{"compound": "CH₃C adlayer on the Al/Cu-terminated (001) surface of η2-CuAl (axis setting b < c < a)", "system": "surface cell area 1.23 nm²", "method": "rev-vdW-DF2", "remark": "the surface itself rearranges", "surface work function at 8.9 adsorbates/nm² [eV]": 3.99, "Δq_Bader per adsorbate (mean, negative for electron gain) at 8.9 nm⁻² [e]": -1.65}
{"compound": "cubic Y₂O₃", "system": "bismuth-for-yttrium substitution, charge -3, spin 1/2, on the Y site with 6 O at a mean 2.28 Å, about C1 symmetry, nucleus: O with 3 Y at 2.13 to 2.37 Å and 1 Bi at 2.41 Å, 2.41 Å from the atom with the most spin", "method": "HSE06", "remark": "this charge is never the stable one", "¹⁷O A-tensor eigenvalue of smallest magnitude [MHz]": -11.1, "¹⁷O A-tensor eigenvalue of intermediate magnitude [MHz]": -12.0, "¹⁷O A-tensor eigenvalue of largest magnitude [MHz]": -40.5, "core contribution to the ¹⁷O Fermi contact term [MHz]": 7.44}
{"compound": "alpha-Ge", "system": "bismuth at a substitutional site complexed with sulfur at a substitutional site, lowest-energy configuration for each charge state", "method": "r²SCAN", "relaxation volume in charge state +1 with the Fermi level at the valence band maximum [Å³]": 16.3, "defect relaxation volume in charge state +1 at E_F = E_CBM [Å³]": 23.8, "formation energy shift per percent of tensile biaxial (001) strain, q = +1, at E_F = E_V [meV/%]": -95, "strain sensitivity of the defect formation energy under [110] uniaxial tensile stress, signed minimum over orientations (q = +1, Fermi level at VBM) [meV/%]": -82, "formation energy change per unit tensile strain under [110] uniaxial stress, highest value over orientations, q = +1, E_F at the valence band maximum [meV/%]": -11}
{"compound": "hydroxylated α-Al2O3(0001), with 15.3 bridging OH per nm²", "system": "reaction O-H* + Nb(OEt)5 → O-Nb(OEt)4* + EtOH (first ligand exchange), 1.37 nm² cell", "method": "r²SCAN+rVV10", "ΔE_ZPE for the forward barrier from the adsorbed state [eV]": -0.13, "ZPE correction to the TS energy (relative to separated reactants) [eV]": -0.15, "ZPE correction to E_ads (before reaction) [eV]": -0.01, "ΔZPVE from isolated reactants to isolated products [eV]": -0.03}
{"compound": "amorphous InGaZnO4 with 6.9 OH per nm²", "system": "gain peak (mostly the O-H stretch of weakly hydrogen-bonded OH bonded to Ga) in the infrared difference spectrum (after less before, reacting groups only, field normal to the surface, 20 cm-1 line width) of the step O-ZrCl3* + H2O → O-ZrCl2(OH)* + HCl (earlier: ZrCl4 binds at O-H and loses Cl as HCl), 1.2 nm² cell", "method": "r²SCAN+rVV10", "remark": "such values missed their lab check in r2SCAN+rVV10; one small patch, and a learned potential made the glass; other bonds also changed, which the equation doesn't show; the product may have lower forms", "harm. freq. [1/cm]": 3721}
{"compound": "wurtzite AlN", "space_group": "P63mc", "system": "B on Al's site next to a vacancy of N, charge 0, spin 1/2, about Cs symmetry, nucleus: Al with 4 N at 1.88 to 1.91 Å, 2.87 Å from the atom with the most spin, mean of 2 alike, the lower in isotropic coupling's size of 2 such", "method": "HSE06", "remark": "the isotropic part lacks core polarization", "isotropic ²⁷Al HFCC [MHz]": 13.1, "²⁷Al anisotropic hyperfine constant b (A∥ = a + 2b) [MHz]": 1.68}
{"compound": "CoSi", "space_group": "P2₁3", "system": "free-standing [111] NW (diameter 1.32 nm), 98 atoms/cell, cell formula Co₄₉Si₄₉", "method": "RPBE on rescaled r²SCAN geometries", "remark": "this method missed its lab check on elements' work functions", "workfunction ϕ [eV]": 4.50}
{"compound": "CH2CCHC adsorbed on Ir(111) precovered with 3.9 N per nm²", "system": "1.03 nm² cell", "method": "rev-vdW-DF2", "net Bader charge of the adsorbate [e]": -0.49, "ΔWF on adsorption [eV]": -0.57, "highest harmonic wavenumber of the adsorbate [1/cm]": 3056}
{"compound": "aqueous ClO⁻ oxidation of the corner SiF-Si bond on an H-terminated Si10 cage representing Si(111)", "system": "3 more waters included explicitly, 1 mol dm⁻³ etchant, oxidation proceeds stepwise", "method": "PBE0-D3(BJ)/SMD//B3LYP-D4", "remark": "this method missed its lab check", "complexation free energy at 25 °C (reactant complex minus separated reactants) [kJ/mol]": 43.5, "Gibbs free energy change for forming the intermediate adduct from the separated reactants at 25 °C [kJ/mol]": 27.7, "Gibbs energy of the second transition state relative to the separated reactants (Si-O forms, Si-Si breaks and O-Cl breaks, 25 °C) [kJ/mol]": 28.8, "relative Gibbs energy of the post-reaction complex (25 °C, separated reactants as zero) [kJ/mol]": -422.0}
{"compound": "ferroelectric o-phase (Pca21) Hf₀.₅Zr₀.₅O₂ (001) layer between two grounded Ti-terminated TiN (111) contacts", "system": "8 cation planes thick, ordered alloy, rock-salt TiN strained to fit the film, abrupt single-domain model, polarization counted from cubic fluorite, with 1/2 O removed and 1/2 F added for each outermost cation at its top interface, polarized toward the top interface", "method": "r²SCAN+rVV10", "remark": "not checked against measurements; the reference film became distorted at an interface", "n-type Schottky barrier shift at the top interface with respect to the stoichiometric case [eV]": 0.38}
{"compound": "gaseous NEt3", "system": "name: triethylamine", "method": "G0W0@ωB97X-D3(BJ)//ωB97X-D3(BJ)", "remark": "not checked against measurements", "binding energy of occupied level 13, counted from the highest, with levels of like energy grouped [eV]": 20.1, "binding energy of occupied level 14, counted from the highest, with levels of like energy grouped [eV]": 21.1, "binding energy of occupied level 15, counted from the highest, with levels of like energy grouped [eV]": 22.9, "binding energy of occupied level 16, counted from the highest, with levels of like energy grouped [eV]": 24.2, "binding energy of occupied level 17, counted from the highest, with levels of like energy grouped [eV]": 28.3}
{"compound": "HfZrO4", "space_group": "P21", "system": "Br on O's site, an ordered alloy, on the 2a site with 2 Zr + 1 Hf + 1 O neighbours at a mean 2.21 Å", "method": "DD-RSH-CAM", "remark": "the carriers may be the host's own; a charge may not be stable; this method missed its lab check on levels", "photoluminescence linewidth at 300 K for recombination of a valence-band hole with the defect in charge state 0 [eV]": 0.60}